Calculated properties

When a Zn atom (bonded to 3 O and 1 H; to 4 O without the defect; 2.15 Å from the defect) at an O vacancy holding two H (charge +2; as one H on metal and a hydroxyl; the missing O was bonded to 1 In, 1 Ga and 2 Zn; nearest metals Ga at 1.9 Å, Zn at 2.0 Å, Zn at 2.2 Å, In at 3.1 Å and Ga at 3.5 Å) in amorphous In-Ga-Zn oxide (In:Ga:Zn = 1:3:6) is calculated with HSE06 on r²SCAN geometries (remark: such values missed their lab check; a learned potential made the glass), the ⁶⁷Zn quadrupole coupling C_Q (eQV_zz/h) is 45.6 MHz. We ran LAK on r²SCAN geometries on a Zn atom (bonded to 4 O; 3.86 Å from the defect) at interstitial H (charge +1; as a hydroxyl; nearest metals Zn at 2.2 Å, Ga at 2.5 Å, Ga at 2.8 Å, Zn at 2.8 Å and In at 3.0 Å) in amorphous 3:1:2 indium-gallium-zinc oxide (remark: such values missed their lab check; a learned potential made the glass) and found that its ⁶⁷Zn quadrupole coupling C_Q (eQV_zz/h) is -19.1 MHz. When a Zn atom (bonded to 4 O; 3.57 Å from the defect) at interstitial H (charge +1; as a hydroxyl; nearest metals Ga at 2.4 Å, Zn at 2.5 Å, In at 2.5 Å, Zn at 2.7 Å and In at 2.7 Å) in amorphous In-Ga-Zn oxide (In:Ga:Zn = 4:2:3) is calculated with r²SCAN (remark: such values missed their lab check; a learned potential made the glass), the ⁶⁷Zn quadrupole coupling C_Q (eQV_zz/h) is 31.4 MHz and the electric field gradient asymmetry parameter is 0.13. We ran r²SCAN on a Zn atom (neighbours O at 1.98, 2.06, 2.08 and 2.32 Å; H at 1.71 Å; nearest metal Zn at 2.82 Å; 1.71 Å from the defect) at interstitial H (charge -1; as H on metal; nearest metals Zn at 1.7 Å, Zn at 1.8 Å, In at 2.7 Å, Zn at 2.7 Å and Zn at 2.9 Å) in In-Zn-O in the amorphous phase (In:Zn at. ratio 1:3) (remark: such values missed their lab check; a learned potential made the glass; usually not the lowest form at this charge) and found that its ⁶⁷Zn quadrupole coupling C_Q (eQV_zz/h) is -21.1 MHz and its electric field gradient asymmetry parameter is 0.75.